Computed values

[HSE06 ΔSCF on r2SCAN geometries] zinc-blende gallium phosphide, complex of Cd substituting for Ga and a P vacancy defect, charge 0, atom: Cd with 3 P at 2.65 to 2.66 Å and 3 Ga at 3.12 to 3.28 Å, part of the defect (remark: such values missed their lab check, which had only other elements; one k-point can split like atoms by about 0.3 eV): Cd 3d binding energy minus that of cadmium substituting for gallium in charge state -1 = 0.75 eV
[harmonic transition-state theory on r2SCAN+rVV10//rev-vdW-DF2] reaction Mo((CH3)3CN)2Cl2* → Mo(CH3C(CH2)(CH3)N)((CH3)3CN)Cl2* + H* on Mo(110) precovered with 2.3 (CH3)3CN per nm², 1.75 nm² of surface per periodic cell (remark: the same calculation in rev-vdW-DF2 missed its lab check on clean surfaces' barriers; it may split as it lands; may be too fast, as any rise to the separated fragments isn't counted): lg(k_fwd/s⁻¹) at 200 °C = 6.4, lg(k_fwd/s⁻¹) at 300 °C = 7.6, lg(k_fwd/s⁻¹) at 400 °C = 8.5
[r2SCAN on r2SCAN+rVV10 geometries] clean Ta(110) surface, Cl atom (bonded to 3 Ta of the surface; one of 3 alike) of reacted WCl5 (split into ClW (on Ta) and 4 × Cl (on Ta)), θ = 0.81 nm⁻² (remark: other products may be lower): ground-state Bader charge of Cl = -0.70 e, final-state partial charge on Cl from Bader analysis, including the charge of the core hole = -0.14 e, number of electrons gained by the adsorbate on core-hole formation from Bader analysis, which overestimates the charge transfer = 0.55
[r2SCAN+rVV10] MgSiO3 with an amorphous structure, reaction Si-O + HBr → Si-Br + H-O of one molecule with one Si-O bond, Si–O bond length 1.62 Å (typical), attacked Si with 4 O neighbours, leaving O with 1 Si and 2 Mg neighbours at 100° and 141° to the bond, molecule absent (remark: a learned potential made the glass): QTAIM charge of the attacked Si center = 3.21 e, Bader charge of the leaving oxygen = -1.63 e
[DFT-r2SCAN] amorphous In-Zn-O with In:Zn = 5:1, O atom (bonded to 4 In; 2.82 Å from the defect) at interstitial H (charge -1; as H on metal; nearest metals In at 1.8 Å, In at 2.1 Å, In at 2.8 Å, In at 3.1 Å and In at 3.2 Å) (remark: not checked against measurements; a learned potential made the glass; usually not the lowest form at this charge; without the cell's charged background, about 0.2 eV higher per unit of positive charge; with the core hole its sign may differ): initial-state oxygen 1s core-electron binding energy minus its mean value in the film without defects = 0.32 eV, initial-state O 1s core-level binding energy shift relative to the same atom in the defect-free structure = -0.14 eV
[DFT-HSE06] bixbyite In2O3 [Ia-3], Ga on In's site next to interstitial F, in its lowest form at each charge (remark: not checked against measurements): acceptor ionization energy (0/-) = 1.19 eV, ∂(ε(0/-1) − E_VBM)/∂P = -8 meV/GPa, pressure coefficient of E_C − ε(0/-1) = 45 meV/GPa
[DFT-r2SCAN] amorphous In-Ga-O with In:Ga = 3:1, O atom (neighbours Ga at 1.88 Å (which has 4 O), In at 2.17 Å (5 O), In at 2.19 Å (6 O), In at 2.29 Å (6 O)), defect-free, melt-quenched sample 5 (remark: not checked against measurements; a learned potential made the glass): initial-state oxygen 1s core-electron binding energy minus its mean value in the film without defects = 0.55 eV
[PBEsol on HSE06 geometries] monoclinic zirconium dioxide, complex of Sc substituting for Zr and an O vacancy defect, charge +2, spin 1/2, on the O site with 3 Zr at a mean 2.09 Å, about C1 symmetry, nucleus: Zr with 7 O at 2.03 to 2.27 Å, 2.22 Å from the atom with the most spin: N↑ − N↓ in the atom's Voronoi cell = -0.008 electrons
[r2SCAN on HSE06 geometries] 2H-aluminum nitride, complex of B substituting for Al and Zr substituting for Al, charge -1, spin 1, about Cs symmetry, nucleus: Al with 4 N at 1.90 to 1.91 Å, 2.97 Å from the atom with the most spin, mean of 2 alike (remark: sensitive to the k-mesh; the isotropic part lacks core polarization): ²⁷Al isotropic hyperfine coupling constant = 11.2 MHz, b(²⁷Al) = (A_∥ − A_iso)/2 = 3.84 MHz
[DFT-HSE06] nitrogen dangling bond with three Ga neighbours plus an added F atom, near the interface of Si3N4 grown on the polar faces of GaN, 1.1 Å inside GaN from interface 2, Si3N4/GaN on the (000-1) N face (remark: one site in one model; a lower structure may be missing; the passivant doesn't stay bonded at the defect; the defect moves or rebonds away from this site; this method missed its lab check): (0/-1) charge transition level above the VBM of GaN = 1.75 eV, (-1/-2) charge transition level above the VBM of GaN = 1.95 eV
[DFT-PBEsol] individual Mo adatom at the Zr(0001) B-step with triangular microfacets (remark: the adatom is metastable, as it's lower once it enters or rearranges the surface): E(step foot) − E(terrace) = -1.360 eV
[HSE06 on r2SCAN geometries] amorphous In-Ga-Zn oxide (In:Ga:Zn = 3:2:1), Ga atom (bonded to 4 O; to 5 O without the defect; 2.76 Å from the defect) at an O vacancy holding two H (charge +2; as one H on metal and a hydroxyl; the missing O was bonded to 1 In, 1 Ga and 1 Zn; nearest metals Zn at 1.9 Å, Ga at 1.9 Å, In at 2.3 Å, Ga at 3.3 Å and In at 3.7 Å) (remark: such values missed their lab check; a learned potential made the glass; the sign means little, as η is near 1): gallium-71 quadrupolar coupling C_Q = -13.8 MHz